DFT results

## K2CdThTe3S (Pm, monoclinic)
DFT-PBEsol results
transverse acoustic velocity vT in polycrystalline form: 1.521 km/s
Debye temperature (elastic): 154.2 K

## Sr3Be3SbAs2H3 (R3)
DFT-r2SCAN results
static relative permittivity: 13.2

## Ni2CuIn (P4/mmm, tetragonal)
PET-OMAD-S (machine-learned potential) results
mean atomic volume: 12.8 Å³ per atom

## CsKSn2O3 (C2, monoclinic)
DFT-PBEsol results
transverse acoustic velocity vT in polycrystalline form: 1.662 km/s
Debye temperature (elastic): 192.3 K

## La2Ni2I (P-6m2, hexagonal)
DFT-PBEsol results
mean atomic volume: 24.9 Å³ per atom

## IrPtAl2 (Fm-3m, cubic)
DFT (LDA) results
lowest optical-branch frequency at the BZ center (negative for an imaginary mode): 107.0 cm-1

## WInO4 (P21/c, monoclinic), uniaxial strain ∥ [100]: -3.6%
DFT-r2SCAN results
N(E) within ~0.4 eV of EF: 0.399 states/eV per atom
energy difference ΔE with respect to the unstrained lattice: 7.228 meV/atom
uniaxial stress (tension positive): -5.244 GPa

## Hg3As2I2 (C2/m, monoclinic), at 2 GPa
HSE06+D3(BJ) results
mean atomic volume: 28.0 Å³ per atom